First-principles data

Task: estimate the transition-state theory on rev-vdW-DF2//r2SCAN+rVV10 result for (1-ethyl-1,4-cyclohexadiene)(ethylbenzene)ruthenium adsorbed on amorphous HfO2 film surface with an areal OH density of 6.7/nm² (1.19 nm² cell) (remark: not checked against measurements; crowded by its periodic images; one patch of a glass that a learned potential made).
Answer: activation energy for molecular desorption from the Arrhenius equation at 250 °C 1.03 eV, base-10 logarithm of the rate constant for desorption of the intact molecule in s⁻¹ at 150 °C 6.6, base-10 logarithm of the rate constant for desorption of the intact molecule in s⁻¹ at 250 °C 8.9, base-10 logarithm of the rate constant for desorption of the intact molecule in s⁻¹ at 350 °C 10.5 and base-10 logarithm of the rate constant for desorption of the intact molecule in s⁻¹ at 450 °C 11.6

Q: What does transition-state theory on optB88-vdW//r2SCAN+rVV10 give for triethylaluminium adsorbed on a full inhibitor layer of aniline (bound by aniline → C6H6N* + ½ H2; 2.0 per nm²) on W(110) (clean surface) (1.48 nm² cell) (remark: not checked against measurements; the inhibitors move aside, over an unknown barrier; with estimated vibrations)?
A: The activation energy for molecular desorption from the Arrhenius equation at 250 °C is 2.07 eV, the base-10 logarithm of the rate constant for desorption of the intact molecule in s⁻¹ at 150 °C is -4.3, the base-10 logarithm of the rate constant for desorption of the intact molecule in s⁻¹ at 250 °C is 0.5 and the base-10 logarithm of the rate constant for desorption of the intact molecule in s⁻¹ at 350 °C is 3.7.

Task: estimate the transition-state theory on optB88-vdW//r2SCAN+rVV10 result for 2,2,6,6-tetramethyl-3,5-heptanedione (enol) adsorbed on a-Si3N4 with an areal density of 4.3 per nm² for NH2 and 4.3 per nm² for NH (2.33 nm² cell) (remark: not checked against measurements; one patch of a glass that a learned potential made; the slab has a lower form).
Answer: activation energy for molecular desorption from the Arrhenius equation at 250 °C 0.90 eV, base-10 logarithm of the rate constant for desorption of the intact molecule in s⁻¹ at 150 °C 7.2, base-10 logarithm of the rate constant for desorption of the intact molecule in s⁻¹ at 250 °C 9.2, base-10 logarithm of the rate constant for desorption of the intact molecule in s⁻¹ at 350 °C 10.6 and base-10 logarithm of the rate constant for desorption of the intact molecule in s⁻¹ at 450 °C 11.6

Task: estimate the transition-state theory on ωB97M-V//r2SCAN+rVV10 result for bis(ethylcyclopentadienyl)ruthenium adsorbed on a full inhibitor layer of aniline (bound by aniline + OH* → C6H6N* + H2O; 2.3 per nm²) on hydroxylated monoclinic ZrO2(-111), with 4.5 bridging OH per nm² (1.33 nm² cell) (remark: not checked against measurements; with estimated vibrations).
Answer: activation energy for molecular desorption from the Arrhenius equation at 250 °C 1.08 eV, base-10 logarithm of the rate constant for desorption of the intact molecule in s⁻¹ at 150 °C 5.4, base-10 logarithm of the rate constant for desorption of the intact molecule in s⁻¹ at 250 °C 7.9 and base-10 logarithm of the rate constant for desorption of the intact molecule in s⁻¹ at 350 °C 9.5

Q: What does transition-state theory on HSE06-D3(BJ)//r2SCAN+rVV10 give for tetrakis(dimethylamido)hafnium adsorbed on a full inhibitor layer of (dimethylamino)trimethylsilane (bound by SiMe3(NMe2) + H* → SiC3H9* + C2H7N; 2.7 per nm²) on amorphous Al2O3 film surface with an areal OH density of 7.2/nm² (1.11 nm² cell) (remark: not checked against measurements; one patch of a glass that a learned potential made; the slab has a lower form; with estimated vibrations)?
A: The activation energy for molecular desorption from the Arrhenius equation at 250 °C is 0.74 eV, the base-10 logarithm of the rate constant for desorption of the intact molecule in s⁻¹ at 150 °C is 10.2, the base-10 logarithm of the rate constant for desorption of the intact molecule in s⁻¹ at 250 °C is 11.9 and the base-10 logarithm of the rate constant for desorption of the intact molecule in s⁻¹ at 350 °C is 13.1.

Task: estimate the transition-state theory on optB88-vdW//r2SCAN+rVV10 result for MoO2Cl2 adsorbed on a full inhibitor layer of ethanol (bound by EtOH → C2H5O* + ½ H2; 5.4 per nm²), less one molecule per cell, on Co(0001) (clean surface) (1.47 nm² cell) (remark: not checked against measurements; the reference layer relaxed to a lower form; with estimated vibrations).
Answer: activation energy for molecular desorption from the Arrhenius equation at 400 °C 1.92 eV, base-10 logarithm of the rate constant for desorption of the intact molecule in s⁻¹ at 250 °C -1.3, base-10 logarithm of the rate constant for desorption of the intact molecule in s⁻¹ at 400 °C 2.9 and base-10 logarithm of the rate constant for desorption of the intact molecule in s⁻¹ at 550 °C 5.4

Q: What does transition-state theory on rev-vdW-DF2//r2SCAN+rVV10 give for MoCl5 adsorbed on a full inhibitor layer of trimethoxy(propyl)silane (bound by Si(nPr)(OMe)3 → SiC5H13O2* + CH3O*; 1.3 per nm²), less one molecule per cell, on bare C54-TiSi2(001) slab (1.57 nm² cell) (remark: not checked against measurements; the slab has a lower form; with estimated vibrations)?
A: The activation energy for molecular desorption from the Arrhenius equation at 400 °C is 7.41 eV, the base-10 logarithm of the rate constant for desorption of the intact molecule in s⁻¹ at 250 °C is -52.1, the base-10 logarithm of the rate constant for desorption of the intact molecule in s⁻¹ at 400 °C is -36.1 and the base-10 logarithm of the rate constant for desorption of the intact molecule in s⁻¹ at 550 °C is -26.0.

Q: What does transition-state theory on rev-vdW-DF2//r2SCAN+rVV10 give for tetrakis(ethylmethylamido)hafnium adsorbed on a full inhibitor layer of acetylacetone (enol) (bound by Hacac → C5H7O2* + ½ H2; 2.7 per nm²), less one molecule per cell, on Cu(111) (clean surface) (1.48 nm² cell) (remark: not checked against measurements; with estimated vibrations)?
A: The activation energy for molecular desorption from the Arrhenius equation at 250 °C is 0.86 eV, the base-10 logarithm of the rate constant for desorption of the intact molecule in s⁻¹ at 150 °C is 10.2 and the base-10 logarithm of the rate constant for desorption of the intact molecule in s⁻¹ at 250 °C is 12.2.